Task: estimate the LDA result for ordered Ga₀.₅Al₀.₅P [P3m1] (remark: doubtful: it includes the strain energy of another functional's geometry).
Answer: E_form -0.5 eV per atom

Q: What does PBEsol+D3(BJ) give for a neutral arsenic-site vacancy (site 2 of 6) in ordered Ga₀.₅Al₀.₅As [Cm] (36-atom cell) (remark: doubtful)?
A: The total magnetization of the cell is 0.000 Bohr magnetons and the maximum site-projected spin moment is 0.000 Bohr magnetons.

Task: estimate the PBE result for lead substituting for indium in half-Heusler InLiSn [F-43m] (1 in 8).
Answer: a-axis length 6.828 Å, ⟨dNN⟩ (dopant site, 4-fold coordination) 3.041 Å and volume change per atom 2.233 %

Task: estimate the WC result for the (001) surface of LiAlO2 [P41212] (6.3 Å film).
Answer: computed VBM–CBM gap 3.8 eV